First-principles data

When Se vacancy in PbBi2Se4 (R-3m) is calculated with a hydrogen-like model (on r2SCAN+rVV10's band mass) (remark: a hydrogen-like estimate), the energy distance from the anion vacancy's deepest charge transition level to the closer band edge with the DD-RSH-CAM hybrid functional is 0.00 eV and the DD-RSH-CAM donor ionization energy is 0.00 eV.